Computed values

Q: What does r2SCAN meta-GGA give for YCoNiSi2(101) surface in #119 (Ni-terminated, with Si beneath)?
A: The vacuum work function is 4.92 eV.

Task: estimate the r2SCAN with HSE06 band edges result for a vacancy on the Au sublattice in AuGaS2 in #9.
Answer: ε(-/0) − E_v 0.07 eV and E_c − ε(-/0) 2.07 eV

Task: estimate the r2SCAN with HSE06 band edges result for a F-on-Se substitution in CuInZrSe3 in #63 (8f site at (0, 0.37, 0.05), most favorable growth conditions for the defect).
Answer: defect formation energy of the +1 charge state for E_F at the valence band edge 0.62 eV and defect formation energy of the 0 charge state for E_F at the valence band edge 1.41 eV

Task: estimate the r2SCAN+rVV10 result for InTe5(001) surface in #8 (terminated by half a layer of Te, with Te, Te and Te beneath).
Answer: vacuum work function 4.80 eV

Task: estimate the r2SCAN meta-GGA result for an Y-on-Al substitution in alpha-alumina.
Answer: ε(0/+) − E_v -0.07 eV

Q: What does r2SCAN with HSE06 band edges give for As on Ga's site in Ga8As7P in F-43m (site 16e at 0.13 0.13 0.13) (remark: further charges may be stable)?
A: The no. of unpaired electrons for defect charge +2 is 0.00, the no. of unpaired electrons for defect charge +1 is 1 and the no. of unpaired electrons for defect charge 0 is 0.00.

Task: estimate the r2SCAN meta-GGA result for NdNiAl4(100) surface in #63 (NdNiAl4-terminated, with NdNiAl4 beneath).
Answer: isotropic part of the surface stress tensor (positive for tension) 2.0 N/m

Task: estimate the r2SCAN+rVV10 result for BaScPt in #129.
Answer: atomic volume 30.6 Å³ per atom